First-principles data

Ruddlesden-Popper Sr4Ti3O10 with 2 K for Sr and 2 Ta for Ti in 2 formula units, lowest arrangement found, stress-free, space group C2, the ideal Ruddlesden-Popper cell's axes a ≤ b by DFT (PBEsol) (remark: not checked against measurements; the Ruddlesden-Popper cell can't hold tilts that may lower it; the cell is polar, so this may be a frozen ferroelectric's response; includes local shifts around the defects) -> ionic contribution to the polarization based on formal charges 6.7 μC cm⁻²
corundum-type gallium sesquioxide, substitutional W on the Ga site (W<sub>Ga</sub>), q = +3 by r2SCAN meta-GGA -> on-site force constant of W along the softest direction 38.5 eV/Å², W self-force constant in the principal direction of intermediate stiffness 45.3 eV/Å², on-site spring constant k<sub>max</sub> of tungsten in the direction of greatest stiffness 45.3 eV/Å²
bare monoclinic HfO2(001), surface Hf atom (bonded to 5 O, and to Cl of the adsorbate; 0.9 Å below the adsorbate-free surface's top heavy atom; one of 2 alike) beside intact adsorbed AlCl3, coverage 0.95 per nm² by HSE06 ΔSCF on r2SCAN+rVV10 geometries (remark: its lab check passed, but had no case like this; the surface is metastable, as it has a lower form; at best metastable, as a reacted form is lower; less sure for a transition metal in a compound) -> Hf 4f7/2 relative binding energy (substrate line set to zero) 0.18 eV
germanium (Ge), S–Ga defect pair (S<sub>Ge</sub>–Ga<sub>Ge</sub>), total magnetic moment 1 μB for q = 0 and 0 μB for q = -1 by HISS (remark: it has rearranged away from the named sites; one vibration describes it poorly; such barriers missed their lab check, and real ones can be far lower) -> electron capture barrier E<sub>b</sub> (classical, CCD, initial charge state q = 0) 0.04 eV
post-reaction complex for the gas-phase ligand metathesis Nb(CH<sub>3</sub>)F<sub>4</sub> + Al(CH<sub>3</sub>)<sub>3</sub> → Nb(CH<sub>3</sub>)<sub>2</sub>F<sub>3</sub> + Al(CH<sub>3</sub>)<sub>2</sub>F, singlet spin state by PBE0-D3(BJ)//ωB97X-D3(BJ) (remark: not checked against measurements) -> enthalpy relative to the separated reactants at 298 K -130.8 kJ mol⁻¹
β-Si<sub>3</sub>N<sub>4</sub>(0001) slab with 6.0 NH<sub>2</sub> and 6.0 NH surface sites per nm², reaction N-H* + W(NtBu)2(NMe2)2 → N-W(NtBu)(NHtBu)(NMe2)2* (addition across a double bond), 1.50 nm² surface cell by HSE06-D3(BJ)//r2SCAN+rVV10 (remark: not checked against measurements) -> barrier height ΔE‡ referenced to the adsorbed reactant state 1.98 eV, ΔE<sub>TS</sub> (vs. separated reactants) 1.05 eV, reverse barrier 1.05 eV, effective barrier (largest climb from any state to a later one along the reaction path) 1.98 eV
amorphous In-Ga mixed oxide with a molar In-to-Ga ratio of 3:1, In atom (bonded to 5 O at 2.07 to 2.13 Å), no defects, quench #6 by r2SCAN with semicore states (remark: such values missed their lab check, which had only other elements; a learned potential made the glass) -> ¹¹⁵In C_Q 252 MHz
the reaction CH3I* → CH3* + I* on Si-terminated HfSi(210) (axes b < c < a) by RPBE//rev-vdW-DF2 -> activation energy (E<sub>a</sub>) relative to the adsorbed reactant state 0.83 eV, TS energy vs. gas-phase reactant 0.41 eV
one adsorbed S atom on an Cu(110) substrate by transition-state theory on RPBE with r2SCAN+rVV10's prefactor (remark: the same calculation in r2SCAN+rVV10 missed its lab check on barriers) -> Γ<sub>hop</sub> per path in the second easiest direction at 25 °C 0.40 s⁻¹, Γ<sub>hop</sub> per path in the second easiest direction at 100 °C 150 s⁻¹, Γ<sub>hop</sub> per path in the second easiest direction at 250 °C 130000 s⁻¹, Γ<sub>hop</sub> per path in the second easiest direction at 400 °C 5.3e+06 s⁻¹
α-cristobalite SiO<sub>2</sub>(101) slab terminated with Cl at an areal density of 4.9 nm⁻², etch step (*O)2SiCl2 + HF(g) → (*O)SiCl2F + *OH (HF breaking the Si-O back bond; once the site has reacted with 1 HCl), 1.63 nm² supercell by transition-state theory on r2SCAN+rVV10 (remark: this method missed its lab check on barriers) -> log10 of the forward rate per vacant site (s⁻¹) from the gas at a reactant partial pressure of 1 Torr and 25 °C -15.9, log10 of the forward rate per vacant site (s⁻¹) from the gas at a reactant partial pressure of 1 Torr and 250 °C -8.2, log10 of the forward rate per vacant site (s⁻¹) from the gas at a reactant partial pressure of 1 Torr and 600 °C -4.0, log10 of the rate constant in s⁻¹ for reaction from the adsorbed state at 25 °C -10.6, log10 of the rate constant in s⁻¹ for reaction from the adsorbed state at 250 °C -1.3
zinc-blende GaAs (F-43m), interstitial Mo, net spin 2 μB at charge +2 and 1 μB at charge +1 by HISS (remark: such values missed their lab check) -> photoluminescence linewidth at 0 K for recombination of a conduction-band electron with the defect in charge state +2 0.12 eV, 0 K emission peak width (FWHM) for capture of a VBM hole by the +1 charge state 0.13 eV
Bi diffusion along the Σ11 (113)[1-10] symmetric tilt grain boundary in fcc Rh by r2SCAN meta-GGA (remark: this method missed its lab check) -> Q along [1-10] (formation + migration) 2.30 eV, Q along [33-2] (formation + migration) 2.98 eV, activation energy difference relative to bulk diffusion, along the easiest direction -0.88 eV, ΔQ + E<sub>seg</sub> for the direction of lowest activation energy, with ΔQ = Q<sub>gb</sub> − Q<sub>bulk</sub> -1.39 eV
aluminium arsenide (AlAs), H–C defect pair (H<sub>i</sub>–C<sub>As</sub>), charge -2, C2v symmetry, atom: the defect's H, with 2 Al as neighbours by r2SCAN meta-GGA -> largest principal self-force constant with all other atoms frozen 6.07 eV/Å², second-largest eigenvalue of the single-atom Hessian (all other atoms frozen) 5.50 eV/Å², minimum principal value of the onsite force-constant tensor Φ<sub>ii</sub> (all other atoms clamped) 2.33 eV/Å², ΔZPE (H − D, harmonic approximation) 59 meV
oxidative attack of aqueous HO<sub>2</sub>⁻ on the Ga–P bond of the Ga(OH)<sub>2</sub>(H<sub>2</sub>O)–PH<sub>2</sub> cluster model of GaP, with 3 extra water molecules treated explicitly, 1 mol L⁻¹ etchant, oxidation via a multistep mechanism by r2SCAN-D4/SMD//B3LYP-D4 (remark: this method missed its lab check; the change with temperature is unreliable; the metal has fewer neighbors than in many solids, so may react far more easily than its film; the metal may hold too few waters; ωB97M-V's barriers on metals are below measured ones) -> log10 of the pseudo-first-order Eyring rate constant per bond in s⁻¹ at 80 °C and 1 mol/L etchant 3.7
reaction Al(N(CH3)2)(EtCp)* → Al(EtCp)* + N(CH3)2* on Al-terminated Ni2Al3(10-11) by harmonic transition-state theory on RPBE//rev-vdW-DF2 -> log10 k<sub>f</sub>(200 °C) in s⁻¹ 6.9, log10 k<sub>f</sub>(300 °C) in s⁻¹ 8.0, log10 k<sub>f</sub>(400 °C) in s⁻¹ 8.8, log10 of the site-normalized backward rate constant in s⁻¹ at unit coverages, 300 °C 1.2
gaseous Al(NCO)3, name: tris(isocyanato)aluminium by binary-encounter-Bethe (BEB) theory on G0W0 levels//ωB97X-D3(BJ) (remark: not checked against measurements) -> total cross section for ionization by electron impact at 12 eV 0.0649 Å², total cross section for ionization by electron impact at 15 eV 1.21 Å², total cross section for ionization by electron impact at 20 eV 3.90 Å², total cross section for ionization by electron impact at 30 eV 8.87 Å², total cross section for ionization by electron impact at 50 eV 13.7 Å², total cross section for ionization by electron impact at 70 eV 15.3 Å²
hydroxylated tetragonal SrTiO3(001), SrO-ended, with 3.3 OH that bridge two Sr and 3.3 lattice OH per nm², etch step *Ti + *OH + HF(g) + NH3(g) → *Ti-F + H2O(g) + NH3(g) (HF turning OH into H2O, with NH3 as the proton's relay, with its F going to Ti), 1.21 nm² cell by rev-vdW-DF2//r2SCAN+rVV10 (remark: not checked against measurements; a higher saddle may lie on the way; the saddle covers only a later part of the step; the surface is metastable, as it has a lower form) -> activation barrier relative to the initial state 1.10 eV, ΔE<sub>TS</sub> (relative to the separated reactants) -1.07 eV
interstitial C in a stack of monoclinic HfO2(010) between TiN(001) electrodes with 3.7 more O per nm², in the electrode's outer plane at interface 1, 9.4×10¹³ per cm² by HSE06 hybrid DFT (remark: one site in one model; not checked against measurements) -> formation energy at the electrode's Fermi level (against graphite) 1.80 eV
pristine (010) facet of Pnma NiSi (smallest lattice constant b), surface Ni atom (bonded to 5 Si, and to I of the adsorbate; level with the adsorbate-free surface's top heavy atom) beside intact adsorbed SiI4, coverage 0.89 × 10¹⁴ cm⁻² by PBEsol ΔSCF on r2SCAN+rVV10 geometries (remark: its lab check passed, but had no case like this; the thin slab distorts; the surface is metastable, as it has a lower form; partly dissociated, with a bond stretched by over 18%; its calibration, in a metal, may not carry over; at best metastable, as a reacted form is lower) -> BE(Ni 2p3/2) relative to the Fermi edge with single-line experimental calibration 852.77 eV
gallium mononitride (GaN), Mg–B defect pair (Mg<sub>Ga</sub>–B<sub>Ga</sub>), charge 0, spin 1/2, about C1 symmetry, nucleus: Ga with 4 N at 1.93 to 1.96 Å, 3.5 Å from the atom with the most spin by HSE06 hybrid DFT (remark: the isotropic part lacks core polarization) -> isotropic hf interaction constant a of ⁶⁹Ga -9.50 MHz, ⁶⁹Ga anisotropic hyperfine parameter b (A∥ = a + 2b) 0.48 MHz
HfN (Fm-3m), Ge migration by the interstitial mechanism by RPBE on r2SCAN geometries (remark: not checked against measurements) -> migration energy for three-dimensional diffusion 3.10 eV, formation energy of the highest transition state for Ge migration, referenced to bulk Ge 11.29 eV
a single Mn adatom on bare NiAl(110) by transition-state theory on rev-vdW-DF2 with r2SCAN+rVV10's prefactor (remark: the same calculation in r2SCAN+rVV10 missed its lab check on barriers) -> k<sub>hop</sub> per path along the easiest direction (T = 25 °C) 420000 s⁻¹, k<sub>hop</sub> per path along the easiest direction (T = 100 °C) 1.1e+07 s⁻¹, k<sub>hop</sub> per path along the easiest direction (T = 250 °C) 4.9e+08 s⁻¹, k<sub>hop</sub> per path along the easiest direction (T = 400 °C) 3.9e+09 s⁻¹
4H-carborundum, S–Mg defect pair (S<sub>C</sub>–Mg<sub>Si</sub>), lowest formation energy configuration for each q by DD-r2SCAN (remark: not checked against measurements) -> V<sub>rel</sub> (q = 0) 15.5 Å^3, slope of the defect formation energy versus biaxial strain in the (001) plane (tensile positive) for charge state 0 -502 meV/%, strain derivative of the defect formation energy under uniaxial tension along [100], charge state 0 -200 meV/%
pristine Ru(0001), band of the bend of CH bonded to two C and Co (mixed with the C-C stretch of CH bonded to two C and Co; the 4th highest in wavenumber of 6 such; 2 modes per cell) at the reacting site after the step CoCp(CO)2 → Co(C5H5)(CO)* + CO*, 1.0 nm² supercell by rev-vdW-DF2 (remark: such values missed their lab check in r2SCAN+rVV10; the product may have lower forms) -> intensity-weighted band centre (harmonic) 987 1/cm
cubic Y2O3 (Ia-3), Ge on Y's site next to interstitial O, charge +1, on the Y site with 6 O at 2.25 to 2.33 Å, atom: Ge with 5 O at 1.82 to 1.99 Å, part of the defect by PBEsol ΔSCF on r2SCAN geometries (remark: such values missed their lab check) -> Ge 2p XPS chemical shift vs. Ge on the Y site (q = +1) 0.03 eV
alpha-aluminum(III) oxide, Mg–Cl defect pair (Mg<sub>Al</sub>–Cl<sub>O</sub>), charge +1, spin 1/2, about C1 symmetry, nucleus: Al with 6 O at 1.86 to 1.96 Å, 1.96 Å from the atom with the most spin by DD-PBE0 on HSE06 geometries (remark: this charge is never the stable one) -> ²⁷Al nuclear quadrupole coupling constant (NQCC) 4.20 MHz, Voronoi atomic spin population ρ -0.005 electrons
third transition state in the aqueous cleavage of the Sn-O bond of Sn(CH3)(OH)2-OSn(OH)2CH3 (a cluster model of a tin-oxo resist) by oxalic acid, 3 further explicit waters, etchant at 1 mol/L, a path on which the metal first binds the new group; at this point: Sn-O breaks by B3LYP-D4/C-PCM -> Sn–O distance to the leaving group 2.878 Å, imaginary frequency magnitude 67 1/cm
silicon (space group Fd-3m) with a substitutional titanium concentration of 1.5×10²¹ atoms/cm³ (3.12 at.%), neutral dopants on a regular lattice, r2SCAN cell of the dopant-free crystal, SOC off by HSE06 on r2SCAN geometries (remark: not checked against measurements) -> ΔE<sub>V</sub> on doping (host-core aligned) -0.205 eV, fraction of spectral weight preserved at the valence band edge 85 %, Ti character at the top of the valence band 20 %, E<sub>C</sub>(doped) − E<sub>C</sub>(undoped) with the host cores aligned -0.120 eV, remaining spectral weight at the bottom of the conduction band 66 %, Ti character of the CBM 40 %
H-terminated Si(111) (one H per top-layer Si atom), Si atom (in SiH3; bonded to 3 H, and to Si of the surface) of reacted SiH2 (turned into SiH3 (with H from the slab, on Si)), coverage 0.87 × 10¹⁴ cm⁻² by HSE06 ΔSCF on r2SCAN+rVV10 geometries (remark: its lab check passed, but had no case like this; other products may be lower) -> binding energy E<sub>b</sub> of the silicon 2p3/2 level with respect to the vacuum level of the surface without adsorbates (calibrated to one measured line) 104.84 eV, Si 2p3/2 relative binding energy (substrate line set to zero) 0.78 eV
amorphous In-Ga-Zn oxide (In:Ga:Zn = 5:1:6), O atom (bonded to 2 In and 2 Zn; 2.65 Å from the defect) at an O vacancy with one H 2.7 Å away (charge -1; as H on metal; the missing O was bonded to 1 In and 3 Zn; the metals nearest to the vacant site are Zn at 1.6 Å, Zn at 1.8 Å, In at 2.0 Å, Zn at 2.2 Å and Zn at 3.1 Å) by LAK on r2SCAN geometries (remark: such values missed their lab check; a learned potential made the glass; it may ionize in a larger cell; metals trap two of the electrons, and in HSE06 such forms are almost never as stable as charge +1) -> C_Q (e²qQ/h) of ¹⁷O 1.98 MHz
P-doped amorphous SiO2 (PSG) with eight Si atoms for every P atom (simulation cell Si<sub>32</sub>P<sub>4</sub>O<sub>74</sub>), one Kr atom, at one cell's bottleneck, in a ring of 9 Si, 1 P and 10 O atoms, centred 1.37 Å from the nearest atom of the undisturbed glass, closest contact Kr to O 2.73 Å by r2SCAN+rVV10 (remark: the glass is a bond-switching model) -> jump distance 3.6 Å, Δr<sub>max</sub> of the glass atoms (initial to final state of the jump) 1.8 Å, diffusion barrier of that individual hop from its less stable site, with coarser settings 0.32 eV, single-jump E<sub>a</sub> from the more stable side (coarser settings) 0.96 eV
wurtzite AlN with Ga on 4.17% of the cation sites and Gd on 4.17% of the cation sites, stress-free, one quasi-random Al44Ga2Gd2N48 cell by r2SCAN meta-GGA (remark: the same calculation in r2SCAN+rVV10 missed its lab check) -> electromechanical coupling coefficient k_t² 6.4 %